DFT results

## UNpNiOs (F-43m)
r2SCAN results
dNN(Np–Ni): 2.76 Å
dNN(U–Np): 2.76 Å
dNN(U–Os): 2.76 Å

## Ba3Pa2PuN6 (C2/m)
r2SCAN results
dNN(Pa–N): 2.26 Å
dNN(Pu–N): 2.46 Å
dNN(Ba–N): 2.89 Å

## orthorhombic ScPt2Sn (Cmcm)
r2SCAN results
dNN(Pt–Sn): 2.73 Å
dNN(Sc–Pt): 2.80 Å

## tetragonal La2MnRh3Ge4 (P-4m2)
r2SCAN results
dNN(Rh–Ge): 2.46 Å
dNN(Mn–Ge): 2.52 Å
dNN(La–Ge): 3.23 Å

## hexagonal Y4Au9Al13 (P-6m2)
r2SCAN results
dNN(Au–Al): 2.46 Å
dNN(Y–Au): 3.14 Å

## monoclinic V4W2C3As3 (C2/c)
r2SCAN results
dNN(V–C): 2.06 Å
dNN(W–C): 2.09 Å
dNN(V–As): 2.55 Å

## orthorhombic KBrO2F2 (Cmcm)
r2SCAN results
dNN(Br–O): 1.61 Å
dNN(Br–F): 1.99 Å
dNN(K–F): 2.61 Å

## triclinic MgMn5Cr(PO4)6 (P1)
r2SCAN+U results
dNN(P–O): 1.50 Å
dNN(Mn–O): 1.85 Å
dNN(Cr–O): 1.90 Å
dNN(Mg–O): 2.03 Å

## hexagonal LiMgGa4 (P-6m2)
r2SCAN results
shortest Ga–Ga distance: 2.55 Å
dNN(Li–Ga): 2.77 Å
dNN(Mg–Ga): 2.81 Å

## hexagonal Ta3SnC2 (P63/mmc)
r2SCAN results
dNN(Ta–C): 2.18 Å
dNN(Ta–Sn): 2.98 Å

## orthorhombic SrAg2HfF8 (Pmmm)
r2SCAN results
dNN(Hf–F): 2.05 Å
dNN(Sr–F): 2.40 Å
dNN(Ag–F): 2.41 Å

## hexagonal Hf3RhPd2Ga3 (P-6)
r2SCAN results
dNN(Pd–Ga): 2.58 Å
dNN(Rh–Ga): 2.68 Å
dNN(Hf–Rh): 2.74 Å

## orthorhombic Au2PdGa (Fmmm)
r2SCAN results
dNN(Pd–Ga): 2.51 Å
dNN(Au–Ga): 2.63 Å

## cubic RuRhGaGe (F-43m)
r2SCAN results
dNN(Rh–Ga): 2.61 Å
dNN(Rh–Ge): 2.61 Å
dNN(Ru–Ga): 2.61 Å

## C15 HfFe2 (Fd-3m)
r2SCAN results
shortest Fe–Fe distance: 2.49 Å
dNN(Hf–Fe): 2.91 Å

## tetragonal Tl5LaBr8 (I-4)
r2SCAN+rVV10 results
dNN(La–Br): 3.05 Å
dNN(Tl–Br): 3.22 Å

## orthorhombic Cs2CuMnS4 (Fddd)
r2SCAN+rVV10 results
dNN(Mn–S): 2.13 Å
dNN(Cu–S): 2.27 Å
dNN(Cs–S): 3.48 Å

## orthorhombic Cr6BC3 (Amm2)
r2SCAN results
dNN(Cr–C): 1.93 Å
dNN(Cr–B): 2.05 Å

## tetragonal La2Zn7Ge (P-4m2)
r2SCAN results
shortest Zn–Zn distance: 2.47 Å
dNN(Zn–Ge): 2.57 Å
dNN(La–Zn): 3.28 Å

## triclinic C19H11Cl2MnN3 (P-1)
r2SCAN+rVV10 results
dNN(C–H): 1.08 Å
dNN(C–N): 1.32 Å
shortest C–C distance: 1.36 Å
dNN(Mn–N): 2.16 Å
dNN(Mn–Cl): 2.32 Å

## K3TlP2O7 (C2221)
r2SCAN results
dNN(P–O): 1.52 Å
dNN(Tl–O): 2.57 Å
dNN(K–O): 2.63 Å

## tetragonal C9H20Br5N (I-4)
r2SCAN+rVV10 results
dNN(C–H): 1.09 Å
dNN(C–N): 1.52 Å
dNN(C–Br): 1.97 Å
dNN(H–Br): 2.99 Å

## tetragonal Tl2CuMnCl6 (I4/m)
r2SCAN+U results
dNN(Cu–Cl): 2.31 Å
dNN(Mn–Cl): 2.43 Å
dNN(Tl–Cl): 3.33 Å

## orthorhombic CsCmGeS4 (P212121)
r2SCAN+rVV10 results
dNN(Ge–S): 2.18 Å
shortest Cm–S bond length: 2.83 Å
dNN(Cs–S): 3.41 Å